Computed values

1. V_O–F complex near the a-HfO$_{2}$/a-InGaZnO$_{4}$ interface, 0.0 Å from interface 1 on the amorphous HfO$_{2}$ side: r²SCAN (remark: one site in one model; includes a wider rearrangement of the stack; not checked against measurements) F binding energy at fixed charge state q = +1 (free-atom reference, positive = bound) 7.10 eV